First-principles data

Q: What does N12 give for a (001) slab of Na4UO5 [I4/m, tetragonal] (film thickness 4.6 Å)?
A: The ionisation energy is 4.17 eV.